Computed values

- trisilylamine adsorbed on TiN(111), with a full layer of NH in the places of the next N, molecular adsorption, coverage 1.08 nm⁻²: r2SCAN+rVV10 (remark: an idealized termination) d_min(Si_ads···H_surf), nonbonded 3.05 Å
- fifth transition state in the aqueous cleavage of the Zr-O bond of Zr(OH)3-OZr(OH)3 (a cluster model of ZrO2) by HO2⁻ (keeping its O-O bond), 3 further explicit waters, etchant at 1 mol/L, a path on which the metal first binds the new group; at this point: Zr-O breaks: ωB97M-V/SMD//B3LYP-D4 WBI of the Zr–O bond to the leaving group 0.06, net atomic charge of the zirconium centre from intrinsic atomic orbitals 1.74 e, IAO charge on the leaving O -0.87 e
- aqueous conversion of [PbCl(OH)(H2O)2] (seesaw, singlet) to [PbCl(OH)(H2O)] (trigonal pyramidal, singlet), reaction balanced with liquid water: r2SCAN-D4/SMD//B3LYP-D4 with no outer waters (remark: not checked against measurements) Gibbs energy change under standard-state conditions at 25 °C -4.6 kJ/mol
- atomic B adlayer on Ir(211), A = 1.09 nm²: optB88-vdW//rev-vdW-DF2 average formation energy per adsorbate at a coverage of 0.9 nm⁻², relative to gas-phase BH3 and H2 -1.98 eV, average formation energy per adsorbate at a coverage of 3.7 nm⁻², relative to gas-phase BH3 and H2 -1.78 eV, average formation energy per adsorbate at a coverage of 5.5 nm⁻², relative to gas-phase BH3 and H2 -1.50 eV, average formation energy per adsorbate at a coverage of 23.8 nm⁻², relative to gas-phase BH3 and H2 -1.07 eV
- Lu-substituted m-phase ZrO2 (P21/c) with a Lu cation fraction of 6.25% and a compensating O-vacancy fraction of 1.56%, film constrained in plane to the (001) net of the polar phase, biaxially strained by 0%, own lowest-energy orientation, alloy modeled by one Zr30Lu2O63 SQS: HSE06 on r2SCAN+rVV10 geometries (remark: not checked against measurements) calculated band gap (counting any defect levels) 5.08 eV
- CBrI + F channel of gas-phase CFBrI dissociation: B2GP-PLYP-D3(BJ)//ωB97X-D3(BJ) (remark: not checked against measurements) 0 K bond dissociation energy 4.27 eV
- amorphous In-Ga-Zn oxide (In:Ga:Zn = 5:1:6), Zn atom (bonded to 4 O at 1.90 to 1.99 Å), defect-free, quenched sample 2: DFT-r2SCAN (remark: such values missed their lab check; a learned potential made the glass) ⁶⁷Zn quadrupolar coupling constant C_Q -14.3 MHz, electric-field-gradient (EFG) asymmetry η 0.44
- gaseous GaCl2(NC4H8), NC4H8: pyrrolidino: PBE0-D3(BJ) molecular dipole 3.03 D, energy of the highest occupied molecular orbital -6.89 eV, calculated H-L gap 5.75 eV, ZPE 320.6 kJ/mol, S° at T = 298 K 420 J/(mol K), calculated harmonic wavenumber of the strongest IR absorption band 446 cm-1
- amorphous indium gallium zinc oxide with an atomic ratio of In:Ga:Zn = 5:1:3, O atom (bonded to 1 In and 2 Ga; 3.19 Å from the defect) at interstitial H (charge +1; as a hydroxyl; nearest metals In at 2.3 Å, In at 2.5 Å, In at 2.6 Å, Ga at 2.6 Å and In at 3.2 Å): LAK on r2SCAN geometries (remark: such values missed their lab check; a learned potential made the glass) ¹⁷O quadrupole coupling C_Q (eQV_zz/h) 4.33 MHz
- amorphous In-Ga-Zn oxide (In:Ga:Zn = 1:3:2), O atom (bonded to 2 Ga and 1 Zn; 2.75 Å from the defect) at interstitial H (charge -1; as H on metal; nearest metals In at 1.8 Å, Ga at 2.7 Å, Ga at 2.7 Å, Zn at 2.8 Å and Zn at 2.9 Å): LAK on r2SCAN geometries (remark: such values missed their lab check; a learned potential made the glass; usually not the lowest form at this charge) ¹⁷O quadrupole coupling C_Q (eQV_zz/h) 5.25 MHz
- wurtzite InN, tin-for-indium substitution (Sn_{In}), in the q = +1 charge state: DFT-PBEsol d_Sn–N (4 nearest N) 2.09 Å
- (001)-oriented tetragonal SrTiO3 with a clean SrO-terminated surface, etch step PF3(g) → F (on 3 Sr and 1 Ti) + PF2 (on 1 O and 2 Sr) (PF3 breaking its P-F bond), cell area 1.21 nm²: RPBE//r2SCAN+rVV10 (remark: not checked against measurements; the path starts from an adduct; the saddle covers only a later part of the step; the saddle covers only part of the step; the saddle may be that of another motion) activation energy of the reverse reaction 0.18 eV
- β-Si3N4, zinc-for-silicon substitution (Zn_{Si}), charge 0, spin 1, about Cs symmetry, nucleus: Si with 4 N at 1.72 to 1.75 Å, 1.75 Å from the atom with the most spin, mean of 2 alike: DD-PBE0 on HSE06 geometries net unpaired spin inside the atomic Voronoi polyhedron 0.003 electrons
- RuAl(110) with 6.0 chlorine atoms per square nanometre on the terrace, etch step *AlCl + *Cl → AlCl2(g) (the Al is an adatom, and takes Cl from the terrace), cell area 1.00 nm²: RPBE//r2SCAN+rVV10 (remark: not checked against measurements; its electronic state is in doubt; r2SCAN+rVV10's magnetism here may be an artefact; the open-shell product is less sure) E_a,overall (largest rise from any state to a later one, incl. desorption) 2.53 eV
- gas-phase reaction W(NMe2)6 + NH3 → W(NH2)(NMe2)5 + HNMe2: transition-state theory on ωB97M(2)//PBE0-D3(BJ) (remark: not checked against measurements; the barrier from the reactants' complex may be much higher) base-10 logarithm of the per-molecule reaction rate in s⁻¹ at 200 °C and p(co-reactant) = 100 Pa -26.6, base-10 logarithm of the per-molecule reaction rate in s⁻¹ at 300 °C and p(co-reactant) = 100 Pa -21.6, base-10 logarithm of the per-molecule reaction rate in s⁻¹ at 400 °C and p(co-reactant) = 100 Pa -18.1
- RuSi (Pm-3m), free-standing 0.55 nm diameter [110] nanowire, 8 atoms per repeat, as Ru4Si4: RPBE on rescaled r2SCAN geometries Fermi-level DOS per atom 0.793 states/(eV atom)